DFT results

Crystal	Symmetry	Functional	Remark	Configurational energy (Pmn21 ordering taken as zero) [meV atom⁻¹]
ordered SnS0.5Se0.5	Cm	DFT-PBE	doubtful: it includes the strain energy of another functional's geometry	-0.191
LiGaS2	P-4m2	DFT (LDA)	doubtful: it includes the strain energy of another functional's geometry	-77.25